Calculated properties

CdZn4Se4S (space group Imm2), (010) surface, ending in Se over Zn and Zn, from the bulk band edges | DFT-HSE06 | ionisation energy: 6.40 eV
Cd2ZnTe2Se (space group Cmc21, No. 36), N on the Te site | DFT-HSE06 | trap level E_t − E_v (0/-1): 0.06 eV | trap depth E_c − E_t (0/-1): 1.69 eV
CaMg2Au (space group Cmcm, No. 63), dilute Al impurity | DFT-r2SCAN (remark: it replaces Mg; with a chemical potential of -0.05 eV for the replaced atom) | ΔH_sol (elemental solute reference): -0.15 eV
AgZnInSe3 (space group Cm), Al on Zn's site, in the growth that favours it most | r²SCAN+rVV10 with HSE06 band edges | defect formation energy ΔH_D,q (q = +1, E_F = E_V): -0.27 eV | defect formation energy ΔH_D,q (q = 0, E_F = E_V): 0.67 eV
orthorhombic yttrium fluoride, Ar hopping between interstitial positions, neutral | DFT-r2SCAN (remark: In r2SCAN another form that isn't compact lies up to 0.2 eV below the one that the barrier counts from) | migration energy barrier along the [0 1 0] direction: 0.31 eV | activation barrier for 3D migration (upper bound): 0.98 eV
cesium hexafluoroantimonate (space group R-3, No. 148), O on the F site, at the allowed chemical potentials that minimize its formation energy | r²SCAN with HSE06 band edges | defect formation energy ΔH_D,q (q = +1, E_F = E_V): 0.18 eV | defect formation energy ΔH_D,q (q = 0, E_F = E_V): 2.01 eV | defect formation energy ΔH_D,q (q = -1, E_F = E_V): 7.14 eV
YMg2Ni9 (space group R-3m, No. 166), (01-12)-oriented surface, terminated by 3 Ni, with Mg beneath | DFT-r2SCAN | perpendicular relaxation of the outermost nickel atoms away from the slab's central plane: -0.08 angstrom
Na2UTe2O10 (space group C2/m, No. 12), (100)-oriented surface, Na-terminated, with O beneath | DFT-r2SCAN | perpendicular relaxation of the outermost sodium atoms away from the slab's central plane: -0.40 angstrom
tetragonal SiS2 (space group I-42d), Co on Si's site | DFT-HSE06 | trap level E_t − E_v (+1/0): 0.06 eV | trap depth E_c − E_t (+1/0): 4.15 eV | trap level E_t − E_v (0/-1): 1.03 eV | trap depth E_c − E_t (0/-1): 3.17 eV | trap level E_t − E_v (-1/-2): 2.17 eV | trap depth E_c − E_t (-1/-2): 2.04 eV
Cu2AlS3 (space group Imm2), (010) surface, ending in CuS over AlS | DFT-r2SCAN | surface energy σ: 0.43 J m-2
hexagonal gallium(III) sulfide, S self-interstitial, at the allowed chemical potentials that minimize its formation energy | r²SCAN with HSE06 band edges | defect formation energy ΔH_D,q (q = +2, E_F = E_V): 0.60 eV | defect formation energy ΔH_D,q (q = +1, E_F = E_V): 1.01 eV | defect formation energy ΔH_D,q (q = 0, E_F = E_V): 1.73 eV | defect formation energy ΔH_D,q (q = -1, E_F = E_V): 4.31 eV | defect formation energy ΔH_D,q (q = -2, E_F = E_V): 5.79 eV
CrVO4-type iron phosphate, (112)-oriented surface, O-terminated, with O, O and PO beneath | r²SCAN+U | energy of filled surface states above the top of the valence band: 0.15 eV | azimuthally averaged tensile surface stress: 0.1 N/m
Na4CdU3N8 (space group R-3m, No. 166), In on the Cd site, chemical potentials set by the host's decomposition products | r²SCAN with HSE06 band edges (remark: further charges may be stable) | defect formation energy at mid-gap: -0.34 eV
RbNaZn2P2 (space group P-3m1, No. 164), Na-on-Zn antisite | DFT-HSE06 (remark: further charges may be stable) | trap level E_t − E_v (0/-1): 0.47 eV | trap depth E_c − E_t (0/-1): 1.15 eV
coesite (silica) (space group C2/c, No. 15), Fe on the Si site, 8f lattice site located at 0.22, 0.41, 0.46 | DFT-HSE06 | trap level E_t − E_v (+1/0): 0.54 eV | trap depth E_c − E_t (+1/0): 7.17 eV | trap level E_t − E_v (0/-1): 1.85 eV | trap depth E_c − E_t (0/-1): 5.85 eV | trap level E_t − E_v (-1/-2): 6.72 eV | trap depth E_c − E_t (-1/-2): 0.99 eV
rhombohedral perovskite cesium germanium bromide, (11-20)-oriented surface, Br-terminated, with CsGeBr beneath, from the bulk band edges | r²SCAN+rVV10 | EA: 3.78 eV
chalcopyrite MgSnAs2 (space group I-42d), Sn on Mg's site | r²SCAN+rVV10 with HSE06 band edges | ZPL (h⁺ capture at q = +1): 1.04 eV | reorganization energy for hole capture by the q = +1 defect: 0.15 eV | ⟨ħω⟩ (h⁺ capture, initial q = +1): 21 meV | lower limit of the Huang-Rhys parameter for hole capture at q = +1: 7.3 | classical activation energy for non-radiative capture of a hole by the defect with charge +1: 1.27 eV | free-to-bound emission peak (radiative hole capture, initial q = +1): 0.89 eV
G-phase Ti6Ni7Al16, (110)-oriented surface, Ti2Ni3Al8-terminated, with Ti2Al2 beneath | DFT-r2SCAN | WF: 4.43 eV
TaW7 (space group P4/mmm, No. 123), dilute La impurity | DFT-r2SCAN (remark: it replaces Ta) | enthalpy of dissolution per solute atom at saturation: 4.31 eV | solute-induced volume change: 5.8 Å³ per solute atom
La2ScCrS6 (space group P21/c, No. 14), (001)-oriented surface, terminated by half a layer of La2S2, with 2 S, ScCr, 2 S and La2S2 beneath | DFT-r2SCAN | perpendicular relaxation of the outermost lanthanum atoms away from the slab's central plane: -0.43 angstrom | perpendicular relaxation of the outermost sulfur atoms away from the slab's central plane: 0.09 angstrom
tungstenite (tungsten disulfide) (space group P63/mmc, No. 194), P interstitial defect | r²SCAN+rVV10 with HSE06 band edges | trap level E_t − E_v (0/-1): 0.09 eV | trap depth E_c − E_t (0/-1): 1.48 eV
Cs2LiAl3F12 (space group R-3m), Ba on Cs's site, in the growth that favours it most | r²SCAN with HSE06 band edges | defect formation energy at mid-gap: -0.95 eV
Cd4TeSe3 (space group R3m), Te on Se's site, site 3a at 0 0 0.06, in the growth that favours it most | r²SCAN+rVV10 with HSE06 band edges | defect formation energy at mid-gap: 0.02 eV
Ca3AlN3 (space group P21/c, No. 14), La on the Ca site, on the 4e position, fractional coordinates 0.08, 0.14, 0.15 | r²SCAN with HSE06 band edges (remark: further charges may be stable) | N_unpaired (q = +1): 0.00 | N_unpaired (q = 0): 1